r2SCAN ΔSCF predicts that an O atom (neighbours Ga at 1.84 Å (which has 4 O), Zn at 2.01 Å (4 O), In at 2.11 Å (5 O); 3.6 Å from the defect) at an O vacancy holding one H (charge -1; as H on metal; the missing O was bonded to 4 Zn; nearest metals Zn at 1.8 Å, Zn at 1.9 Å, Zn at 2.1 Å, Zn at 2.1 Å and Ga at 3.5 Å) in In-Ga-Zn oxide (amorphous, 5:1:6 metal atomic ratio) (remark: not checked against measurements; a learned potential made the glass; it may ionize in a larger cell; metals trap two of the electrons, and in HSE06 such forms are almost never as stable as charge +1; without the cell's charged background, about 0.2 eV higher per unit of positive charge) has a XPS chemical shift ΔEb of the O 1s level relative to its mean in the defect-free film of 0.22 eV.
r2SCAN ΔSCF predicts that an O atom (neighbours Ga at 1.88 Å (which has 5 O), Ga at 1.91 Å (6 O), Ga at 1.93 Å (4 O), Ga at 2.32 Å (5 O); 2.46 Å from the defect) at interstitial H (charge -1; as H on metal; nearest metals Ga at 1.6 Å, Ga at 2.8 Å, Ga at 2.9 Å, Ga at 3.0 Å and Ga at 3.2 Å) in Ga2O3 in the amorphous state (remark: not checked against measurements; a learned potential made the glass; usually not the lowest form at this charge; without the cell's charged background, about 0.2 eV higher per unit of positive charge) has a XPS chemical shift ΔEb of the O 1s level relative to its mean in the defect-free film of 0.05 eV.
r2SCAN ΔSCF predicts that an O atom (neighbours Ga at 1.89 Å (which has 4 O), Ga at 1.95 Å (5 O), Ga at 2.13 Å (5 O), In at 2.64 Å (6 O); 1.8 Å from the defect) at an O vacancy (charge +2; the missing O was bonded to 3 Ga; nearest metals Ga at 1.9 Å, Ga at 1.9 Å, Ga at 2.0 Å, Ga at 3.5 Å and Ga at 3.6 Å) in a-InGaO (In:Ga = 1:5) (remark: not checked against measurements; a learned potential made the glass; without the cell's charged background, about 0.2 eV higher per unit of positive charge) has a XPS chemical shift ΔEb of the O 1s level relative to its mean in the defect-free film of 0.37 eV.
HSE06 ΔSCF gives an O atom (bonded to 3 Zr at 1.97 to 2.60 Å; 1.5 Å from the defect's centre; 2.1 Å into the amorphous ZrO2 from the interface) at an O vacancy (charge 0; 2.8 Å into the amorphous ZrO2 from the interface) in a stack of amorphous ZrO2 on amorphous SiO2 (remark: atoms' shifts narrowly missed their lab check; one small model of the interface; includes a wider rearrangement of the stack; atoms move off their sites) an O 1s core-electron binding energy shift (ΔCEBE), zeroed at the interior average of the amorphous ZrO2 film without the defect of -0.48 eV.
r2SCAN ΔSCF predicts that an O atom (neighbours In at 2.12 Å (which has 6 O), In at 2.15 Å (4 O), In at 2.22 Å (6 O), In at 2.33 Å (5 O); 2.38 Å from the defect) at an O vacancy (charge 0; the missing O was bonded to 4 In; nearest metals In at 1.6 Å, In at 1.9 Å, In at 2.0 Å, In at 2.7 Å and In at 3.6 Å) in In-Ga-Zn oxide (amorphous, 4:1:1 metal atomic ratio) (remark: not checked against measurements; a learned potential made the glass) has a XPS chemical shift ΔEb of the O 1s level relative to its mean in the defect-free film of -0.06 eV.
LAK ΔSCF on r2SCAN geometries gives an O atom (of a hydroxyl; neighbours Ga at 1.85 Å (which has 4 O), Zn at 2.00 Å (4 O), Zn at 2.32 Å (5 O); H at 1.002 Å; 1.0 Å from the defect) at interstitial H (charge +1; as a hydroxyl; nearest metals Zn at 2.2 Å, Ga at 2.5 Å, Zn at 2.5 Å, Zn at 2.9 Å and Ga at 3.0 Å) in a-GaZnO (Ga:Zn = 1:2) (remark: a learned potential made the glass; without the cell's charged background, about 0.2 eV higher per unit of positive charge) a XPS chemical shift ΔEb of the O 1s level relative to its mean in the defect-free film of 1.21 eV.
PBEsol ΔSCF on r2SCAN+rVV10 geometries gives an O atom (in C11H19O2; bonded to C, and to Zr of the surface; accepting an H bond from O; one of 2 alike) of reacted 2,2,6,6-tetramethyl-3,5-heptanedione (enol) (split into C11H19O2 (on Zr) and H (on O)) on hydroxylated monoclinic ZrO2(-111), with 4.5 bridging OH per nm² (coverage 0.56 per nm²) (remark: not checked against measurements; other products may be lower) a core-level O 1s binding-energy shift (relative to O bonded to C in gaseous Hthd) of -0.69 eV.
r2SCAN ΔSCF on HSE06 geometries gives an O atom (bonded to 1 W at 1.78 Å and 1 Zn at 2.15 Å with an angle of 102°; bonded to the added W; 6.3 Å into the amorphous In3GaZn2O8 from the other interface) at W on In's site with added H (charge +3; spin moment 1 μB; 7.0 Å into the amorphous In3GaZn2O8 from the interface) in a stack of amorphous In3GaZn2O8 with an amorphous Al2O3 overlayer (remark: atoms' shifts narrowly missed their lab check; one small model of the interface; the mean of any spin-split line; includes a wider rearrangement of the stack) an EB(O 1s, with defect) − EB(O 1s, same atom without defect) of 1.73 eV.
HSE06 ΔSCF on r2SCAN geometries predicts that an O atom (neighbours Zn at 1.88 Å (which has 4 O), Ga at 1.89 Å (5 O), Ga at 1.96 Å (5 O); 2.8 Å from the defect) at interstitial H (charge -1; as H on metal; nearest metals Zn at 1.6 Å, In at 1.9 Å, Zn at 2.5 Å, Ga at 3.5 Å and Ga at 3.5 Å) in InGaZnO4 in the amorphous state (remark: not checked against measurements; a learned potential made the glass; usually not the lowest form at this charge; without the cell's charged background, about 0.2 eV higher per unit of positive charge) has a XPS chemical shift ΔEb of the O 1s level relative to its mean in the defect-free film of -0.41 eV.
r2SCAN ΔSCF on HSE06 geometries predicts that an O atom (bonded to 3 Al at 1.73 to 1.82 Å; 4.3 Å from the defect's centre; 3.0 Å into the amorphous Al2O3 from the interface) at an O vacancy (charge +1; spin moment 1 μB; 0.5 Å into the amorphous Al2O3 from the interface) in a stack of amorphous Al2O3 with an amorphous ZrO2 overlayer (remark: atoms' shifts narrowly missed their lab check; one small model of the interface; the mean of any spin-split line; includes this model's interface dipole) has an O 1s core-electron binding energy shift (ΔCEBE), zeroed at the interior average of the amorphous ZrO2 film without the defect of 0.60 eV.
r2SCAN ΔSCF on r2SCAN+rVV10 geometries gives an O atom (in CO; bonded to C) of reacted CO (turned into C2H3O (with CH3 from the slab, on Si)) on amorphous SiO2 with 2.1 OSiMe3 and 2.1 OH per nm² (coverage 0.69 per nm²) (remark: not checked against measurements; one small patch, and a learned potential made the glass; the surface is metastable, as it has a lower form; other products may be lower) an O 1s binding energy shift relative to O bonded to C in gas-phase CO of -6.11 eV, an initial-state term of ΔEB(O 1s) relative to O attached to C in CO gas of -3.32 eV and a final-state contribution to the O 1s core-level shift relative to O bonded to C in gas-phase CO of -2.79 eV.
PBEsol ΔSCF on HSE06 geometries predicts that an O atom (bonded to 1 Si at 1.59 Å and 1 Hf at 2.01 Å with an angle of 160°; 0.1 Å into the amorphous HfO2 from the SiO2/HfO2 interface nearest the channel's lower face) in a stack of HfO2/SiO2 dielectric stack on the (001) surface of Si0.5Ge0.5 constrained in plane to the Si lattice constant (remark: atoms' shifts narrowly missed their lab check; one small model of the interface; the alloy is an ordered stand-in; includes this model's interface dipole) has an O 1s core-level shift relative to the mean binding energy inside the amorphous SiO2 on the channel's top face of -1.02 eV, an initial-state (IS) core-level shift ΔEIS of O 1s, with the mean binding energy inside the amorphous SiO2 on the channel's top face taken as zero of -0.43 eV and a final-state term of ΔBE(O 1s) vs. avg. BE inside a-SiO2 on the channel's top side of -0.59 eV.
r2SCAN ΔSCF gives an O atom (neighbours Zn at 1.97 Å (which has 4 O), Zn at 2.01 Å (4 O), In at 2.10 Å (5 O), In at 2.34 Å (6 O)) in a-InZnO (In:Zn = 1:3) (pristine, quenched model 5) (remark: not checked against measurements; a learned potential made the glass) a XPS chemical shift ΔEb of the O 1s level relative to its mean in the defect-free film of -0.11 eV.
r2SCAN ΔSCF predicts that an O atom (neighbours Ga at 1.94 Å (which has 4 O), Ga at 1.97 Å (5 O), Ga at 2.07 Å (5 O); 2.23 Å from the defect) at an O vacancy holding one H (charge +1; as H on metal; the missing O was bonded to 3 Ga; nearest metals Ga at 1.8 Å, Ga at 1.8 Å, Ga at 2.0 Å, Zn at 2.9 Å and Ga at 3.0 Å) in a-GaZnO (Ga:Zn = 5:1) (remark: not checked against measurements; a learned potential made the glass; without the cell's charged background, about 0.2 eV higher per unit of positive charge) has a XPS chemical shift ΔEb of the O 1s level relative to its mean in the defect-free film of -0.15 eV.
PBEsol ΔSCF on HSE06 geometries predicts that an O atom (bonded to 1 O at 1.47 Å and 2 Hf at 2.16 to 2.20 Å; bonded to the added O; 0.1 Å into the amorphous HfO2 from the interface) at interstitial O (charge 0; 0.4 Å into the amorphous In3GaZn2O8 from the interface) in a stack of amorphous HfO2 on amorphous In3GaZn2O8 (remark: atoms' shifts narrowly missed their lab check; one small model of the interface) has an O 1s core-electron binding energy shift (ΔCEBE), zeroed at the interior average of the amorphous HfO2 film without the defect of 2.14 eV, an oxygen 1s chemical shift excluding final-state screening, referred to the average photoemission line inside the amorphous HfO2 film without the defect of 2.15 eV and an O 1s CLS, screening part (ref. mean line inside defect-free a-HfO2) of -0.01 eV.
HSE06 ΔSCF on r2SCAN geometries gives a nearest-neighbor F_O–Ge_La pair in A-type lanthana (charge 0, on the O site with 4 La at 2.37 to 2.45 Å, atom: O with 1 Ge at 2.06 Å and 5 La at 2.63 to 2.90 Å, 2.1 Å from the defect) (remark: such values missed their lab check) an O 1s core-level shift relative to the same site in the perfect crystal of 0.62 eV and an O 1s core-level binding energy shift relative to the average over O sites in the perfect crystal of 0.35 eV.
r2SCAN ΔSCF gives Y on Ge's site next to interstitial H in α-quartz GeO2 [P3121] (charge 0, atom: O with 1 H at 0.99 Å, 1 Ge at 1.80 Å and 1 Y at 2.30 Å, 1.0 Å from the defect) (remark: such values missed their lab check) a ΔEB(O 1s) relative to the perfect crystal of 1.44 eV, an O 1s BE shift due to initial-state effects, relative to the perfect lattice of 0.89 eV and a final-state contribution to the O 1s core-level shift relative to the perfect crystal of 0.55 eV.
LAK ΔSCF on r2SCAN geometries predicts that an O atom (neighbours Ga at 1.82 Å (which has 4 O), Zn at 1.92 Å (4 O), Zn at 1.94 Å (5 O); 2.74 Å from the defect) at interstitial H (charge -1; as H on metal; nearest metals Ga at 1.6 Å, Ga at 2.7 Å, Zn at 2.8 Å, Zn at 3.0 Å and Ga at 3.0 Å) in a-GaZnO (Ga:Zn = 2:1) (remark: not checked against measurements; a learned potential made the glass; usually not the lowest form at this charge; includes a lasting rearrangement of the glass; without the cell's charged background, about 0.2 eV higher per unit of positive charge) has a XPS chemical shift ΔEb of the O 1s level relative to its mean in the defect-free film of -0.91 eV.
r2SCAN ΔSCF predicts that an O atom (bonded to 2 Hf at 2.11 to 2.26 Å and 2 Zr at 2.20 to 2.32 Å; 2.7 Å from the defect's centre; 3.8 Å into the orthorhombic Hf0.5Zr0.5O2 from the electrode's outer plane that the polarization points towards) at an O vacancy (4.1 Å into the orthorhombic Hf0.5Zr0.5O2 from the electrode's outer plane that the polarization points towards) in a stack of orthorhombic Hf0.5Zr0.5O2 between W(001) electrodes (remark: atoms' shifts narrowly missed their lab check; one small model of the interface) has an EB(O 1s, with defect) − EB(O 1s, same atom without defect) of 0.05 eV.
HSE06 ΔSCF gives an O atom (bonded to 2 Si at 1.62 Å with an angle of 127°; 2.2 Å from the defect's centre; 5.3 Å into the amorphous SiO2 from the interface) at a Si dangling bond (backed by three O) with added Cl (charge 0; 4.6 Å into the amorphous SiO2 from the interface) in a stack of SiO2 on Si(110) (remark: atoms' shifts narrowly missed their lab check; one small model of the interface) an EB(O 1s, with defect) − EB(O 1s, same atom without defect) of 0.20 eV.
r2SCAN ΔSCF on HSE06 geometries predicts that an added O atom (bonded to 1 Si at 1.62 Å and 2 Hf at 2.04 to 2.29 Å; 1.1 Å into the amorphous HfO2 from the interface) at interstitial O (charge -2; 1.1 Å into the amorphous HfO2 from the interface) in a stack of amorphous SiO2 with an amorphous HfO2 overlayer (remark: atoms' shifts narrowly missed their lab check; one small model of the interface) has an O 1s core-electron binding energy shift (ΔCEBE), zeroed at the interior average of the amorphous HfO2 film without the defect of -0.45 eV.
r2SCAN ΔSCF on HSE06 geometries gives an O atom (bonded to 1 H at 0.98 Å and 2 Ge at 1.89 to 2.04 Å; bonded to the added H; 0.5 Å into the amorphous GeO2 from the interface) at interstitial H (charge +1; 0.1 Å into the amorphous GeO2 from the interface) in a stack of GeO2 on (001) germanium (remark: atoms' shifts narrowly missed their lab check; one small model of the interface) an EB(O 1s, with defect) − EB(O 1s, same atom without defect) of 2.38 eV.
r2SCAN ΔSCF predicts that an O atom (neighbours Ga at 1.86 Å (which has 4 O), Zn at 1.91 Å (4 O), In at 2.03 Å (5 O); 2.88 Å from the defect) at an O vacancy holding one H (charge -1; as H on metal; the missing O was bonded to 1 In, 1 Ga and 2 Zn; nearest metals In at 1.6 Å, Ga at 1.6 Å, Zn at 2.5 Å, Ga at 2.9 Å and Zn at 2.9 Å) in In-Ga-Zn oxide (amorphous, 1:1:2 metal atomic ratio) (remark: not checked against measurements; a learned potential made the glass; metals trap two of the electrons, and in HSE06 such forms are almost never as stable as charge +1; without the cell's charged background, about 0.2 eV higher per unit of positive charge) has a XPS chemical shift ΔEb of the O 1s level relative to its mean in the defect-free film of -0.27 eV.
LAK ΔSCF on r2SCAN geometries predicts that an O atom (bonded to 3 Hf at 1.97 to 2.28 Å; 2.5 Å from the defect's centre; 4.2 Å into the amorphous HfO2 from the electrode's outer plane) at an O vacancy (2.2 Å into the amorphous HfO2 from the electrode's outer plane) in a stack of amorphous HfO2 sandwiched between TiN(001) electrodes (remark: atoms' shifts narrowly missed their lab check; one small model of the interface; the stack has a lower, rebuilt form; includes a wider rearrangement of the stack; atoms move off their sites; the shift's zero is unsure by a few tenths of an eV) has an O 1s BE shift (reference: mean peak position in defect-free amorphous HfO2, 3–5.5 Å from the metal) of 0.45 eV.
r2SCAN ΔSCF on HSE06 geometries gives an O atom (bonded to 2 Zr at 2.11 to 2.41 Å and 2 Hf at 2.16 to 2.27 Å; 2.2 Å from the defect's centre; 5.1 Å into the orthorhombic Hf0.5Zr0.5O2 from the interface) at an O vacancy (charge +2; 5.9 Å into the orthorhombic Hf0.5Zr0.5O2 from the interface) in a stack of orthorhombic Hf0.5Zr0.5O2(100)/amorphous SiO2 stack (remark: atoms' shifts narrowly missed their lab check; one small model of the interface; the alloy is an ordered stand-in) an EB(O 1s, with defect) − EB(O 1s, same atom without defect) of 0.56 eV.
LAK ΔSCF on r2SCAN geometries gives an O atom (neighbours Ga at 1.77 Å (which has 4 O), In at 2.13 Å (4 O), In at 2.14 Å (6 O); 2.95 Å from the defect) at an O vacancy (charge 0; the missing O was bonded to 3 Ga; nearest metals Ga at 1.5 Å, In at 2.2 Å, Ga at 2.8 Å, Ga at 2.9 Å and Ga at 3.4 Å) in a-InGaO (In:Ga = 1:2) (remark: not checked against measurements; a learned potential made the glass) a XPS chemical shift ΔEb of the O 1s level relative to its mean in the defect-free film of -0.89 eV.
PBEsol ΔSCF on r2SCAN+rVV10 geometries gives an O atom (bonded to C, and to Hf of the surface; accepting an H bond from N) of intact adsorbed CO2 on aminated (001)-oriented monoclinic HfO2 with surface densities of 3.8 nm⁻² for bridging NH2 and 3.8 nm⁻² for bridging OH (adsorption density 0.95 nm⁻²) (remark: not checked against measurements; the surface is metastable, as it has a lower form; at best metastable, as a reacted form is lower) an O 1s binding energy shift relative to O bonded to C in gas-phase CO2 of -5.51 eV.
HSE06 ΔSCF predicts that an O atom (bonded to 1 Ga at 1.91 Å, 1 Sn at 2.03 Å and 1 In at 2.14 Å; bonded to the added Sn; 1.5 Å into the amorphous InGaZnO4 from the interface) at Sn on Ga's site with added F (charge 0; 2.8 Å into the amorphous InGaZnO4 from the interface) in a stack of amorphous InGaZnO4 with an amorphous Al2O3 overlayer (remark: atoms' shifts narrowly missed their lab check; one small model of the interface; includes a wider rearrangement of the stack) has an EB(O 1s, with defect) − EB(O 1s, same atom without defect) of 0.40 eV.
PBEsol ΔSCF on HSE06 geometries gives an O atom (bonded to 2 Zn at 1.97 to 2.04 Å and 1 In at 2.05 Å; 2.8 Å from the defect's centre; 5.5 Å into the amorphous InGaZn4O7 from the interface) at an O vacancy (charge +2; 5.5 Å into the amorphous InGaZn4O7 from the interface) in a stack of amorphous InGaZn4O7 with an amorphous HfO2 overlayer (remark: atoms' shifts narrowly missed their lab check; one small model of the interface; includes a wider rearrangement of the stack) an O 1s core-electron binding energy shift (ΔCEBE), zeroed at the interior average of the amorphous InGaZn4O7 film without the defect of 0.22 eV, an oxygen 1s chemical shift excluding final-state screening, referred to the average photoemission line inside the amorphous InGaZn4O7 film without the defect of 0.38 eV and an O 1s CLS, screening part (ref. mean line inside defect-free a-InGaZn4O7) of -0.16 eV.
r2SCAN ΔSCF predicts that an O atom (neighbours In at 2.11 Å (which has 6 O), In at 2.11 Å (6 O), In at 2.18 Å (6 O), In at 2.50 Å (5 O); 2.36 Å from the defect) at interstitial H (charge -1; as H on metal; nearest metals In at 1.8 Å, In at 2.3 Å, Ga at 2.4 Å, Ga at 2.6 Å and Ga at 2.9 Å) in a-InGaO (In:Ga = 3:1) (remark: not checked against measurements; a learned potential made the glass; it may ionize in a larger cell; usually not the lowest form at this charge; without the cell's charged background, about 0.2 eV higher per unit of positive charge) has a XPS chemical shift ΔEb of the O 1s level relative to its mean in the defect-free film of -1.00 eV.
HSE06 ΔSCF on r2SCAN geometries predicts that an O atom (neighbours Zn at 1.94 Å (which has 4 O), Ga at 2.01 Å (5 O), Zn at 2.12 Å (4 O), In at 2.33 Å (6 O); 3.14 Å from the defect) at an O vacancy (charge +2; the missing O was bonded to 2 Ga and 2 Zn; nearest metals Ga at 1.9 Å, Zn at 2.4 Å, Ga at 2.4 Å, Zn at 2.5 Å and Zn at 3.6 Å) in amorphous In-Ga-Zn oxide (In:Ga:Zn = 2:1:3) (remark: not checked against measurements; a learned potential made the glass; includes a lasting rearrangement of the glass; without the cell's charged background, about 0.2 eV higher per unit of positive charge) has a XPS chemical shift ΔEb of the O 1s level relative to its mean in the defect-free film of 0.36 eV.
r2SCAN ΔSCF predicts that an O atom (neighbours Zn at 1.96 Å (which has 5 O), In at 2.07 Å (5 O), In at 2.25 Å (6 O), In at 2.30 Å (6 O)) in a-InZnO (In:Zn = 2:1) (pristine, quenched model 5) (remark: not checked against measurements; a learned potential made the glass) has a XPS chemical shift ΔEb of the O 1s level relative to its mean in the defect-free film of -0.09 eV.